Q: What does PBEsol give for the (010) surface of CoPt5 in Cmmm (11.6 Å film)?
A: The work function Φ is 5.61 eV.

Task: estimate the r2SCAN+SOC result for the (001) surface of PtCuZn3 in C2/c (6.5 Å film).
Answer: work function Φ 4.69 eV

Q: What does HSE06 give for the Cu3Sn (111) surface in Pm-3m (4.4 Å slab)?
A: The work function Φ is 4.44 eV.

Task: estimate the r2SCAN result for the ZrIr4Sn6 (001) surface in I-42m (4.8 Å slab).
Answer: work function Φ 4.67 eV

Task: estimate the r2SCAN+D4 result for the MgAu2Bi (110) surface in P4/mmm (7.3 Å slab).
Answer: work function Φ 4.18 eV

Q: What does LDA give for the Mg2Pt3Al (010) surface in Cmmm (18.5 Å slab)?
A: The work function Φ is 4.55 eV.

Task: estimate the r2SCAN result for the MgLa2N2 (101) surface in I4/mmm (10.8 Å slab).
Answer: work function Φ 2.42 eV

Q: What does HISS give for the Rh3Al4 (10-11) surface in R-3m (10.7 Å slab)?
A: The work function Φ is 4.14 eV.